Simulation summary

r2SCAN with spin–orbit coupling run on LiCaGaN2 (P21/c), free holes finished: highest power factor normalised by the relaxation time at 300 K = 17 ×10¹⁰ W/(m K² s), highest power factor normalised by the relaxation time at 600 K = 44 ×10¹⁰ W/(m K² s), highest power factor normalised by the relaxation time at 900 K = 65 ×10¹⁰ W/(m K² s)
HSE06 run on cubic Dy2O3, conduction-band electrons finished: highest power factor normalised by the relaxation time at 300 K = 2.8 ×10¹⁰ W/(m K² s), highest power factor normalised by the relaxation time at 600 K = 7.6 ×10¹⁰ W/(m K² s), highest power factor normalised by the relaxation time at 900 K = 13 ×10¹⁰ W/(m K² s)
HSE06 with spin–orbit coupling run on ScI3 (R-3), conduction-band electrons finished: highest power factor normalised by the relaxation time at 300 K = 22 ×10¹⁰ W/(m K² s), highest power factor normalised by the relaxation time at 600 K = 29 ×10¹⁰ W/(m K² s), highest power factor normalised by the relaxation time at 900 K = 29 ×10¹⁰ W/(m K² s)
HSE06 with spin–orbit coupling run on GaAl2N3 (Cm), free holes finished: highest power factor normalised by the relaxation time at 300 K = 16 ×10¹⁰ W/(m K² s), highest power factor normalised by the relaxation time at 600 K = 40 ×10¹⁰ W/(m K² s), highest power factor normalised by the relaxation time at 900 K = 58 ×10¹⁰ W/(m K² s)